First-principles data

We ran r²SCAN+D3(BJ) on trigonal Ti9Zn3CN2 (P-3m1, No. 164) and found that its density of states within about 0.4 eV of the Fermi energy is 0.611 states/eV per atom and its E_mix (ref. Ti3ZnN and Ti3ZnC, both Pm-3m) is -1.859 meV atom⁻¹. We ran HISS on neutral V_Pd (site 1 of 3) in monoclinic Pd5Al6 (C2/m, No. 12) (33-atom cell) and found that its density of states within about 0.4 eV of the Fermi energy is 0.231 states/eV per atom. We ran TM on B_C (next to 3 Hf and 3 W) in rhombohedral Hf2Nb2WC5 (R3m, No. 160) (1 in 20) and found that its density of states within about 0.4 eV of the Fermi energy is 0.284 states/eV per atom. We ran OFR2 on neutral V_Cu (10-fold site) in monoclinic YNi4Cu8 (C2/m, No. 12) (26-atom cell) and found that its density of states within about 0.4 eV of the Fermi energy is 0.664 states/eV per atom. When tetragonal Pt5CdSi (P4/mmm, No. 123) is calculated with HSEsol, the density of states within about 0.4 eV of the Fermi energy is 0.480 states/eV per atom. We ran rMS-RPBEl on orthorhombic HfIrRhNi (Pmmm, No. 47) and found that its density of states within about 0.4 eV of the Fermi energy is 0.791 states/eV per atom. We ran PBEsol on neutral N_i in tetragonal Sc4GeSe3 (I4/mmm, No. 139) (32-atom cell) and found that its density of states within about 0.4 eV of the Fermi energy is 0.374 states/eV per atom. When monoclinic SbAsP6 (Pm, No. 6) is calculated with rev-vdW-DF2, the density of states within about 0.4 eV of the Fermi energy is 0.214 states/eV per atom and the E_mix (ref. AsP3 and SbP3, both R3m) is 4.863 meV atom⁻¹. When neutral Ag_Mg in orthorhombic Mg2YAg (Cmcm, No. 63) (32-atom cell) is calculated with HSE06, the density of states within about 0.4 eV of the Fermi energy is 0.509 states/eV per atom. When neutral V_Al in orthorhombic In2AlN2As (Imm2, No. 44) (30-atom cell) is calculated with LDA, the density of states within about 0.4 eV of the Fermi energy is 0.108 states/eV per atom. When TiW2Mn (F-43m) is calculated with HSE06, the density of states within about 0.4 eV of the Fermi energy is 0.641 states/eV per atom. We ran PBEsol on P substituting for Se (6-fold site) in Y4Se3O2 (C2/m) (1 in 9) and found that its density of states within about 0.4 eV of the Fermi energy is 0.278 states/eV per atom. When Ga_Si in tetragonal GeSiC (I-4m2, No. 119) (1 in 10) is calculated with HSE06, the density of states within about 0.4 eV of the Fermi energy is 0.080 states/eV per atom. When Bi_Nb (site 3 of 3) in a sheet of Nb3ReSe8 (1 in 9) is calculated with TM, the density of states within about 0.4 eV of the Fermi energy is 0.334 states/eV per atom, the DOS spin polarization near EF is -7.33 %, the total magnetization of the cell is 1.615 Bohr magnetons and the maximum atom-resolved spin moment is 0.288 Bohr magnetons. We ran PBEsol on hexagonal PuH3 (P63/mmc, No. 194) (remark: not the ground state) and found that its density of states within about 0.4 eV of the Fermi energy is 1.307 states/eV per atom, its DOS spin polarization near EF is 96.83 % and its maximum atom-resolved spin moment is 3.947 Bohr magnetons. We ran r²SCAN+SOC on monoclinic LiMgLa2Au4Zn4 (C2/m, No. 12) and found that its density of states within about 0.4 eV of the Fermi energy is 0.524 states/eV per atom.